Within LDA, theta-aluminium oxide(100) (17.4-Å-thick slab) (remark: doubtful: it includes the strain energy of another functional's geometry) is found to have a γ_surf of 0.95 J m⁻². As measured, Al2O3 (phase not stated) has a mean surface energy of 0.905 J/m² (face).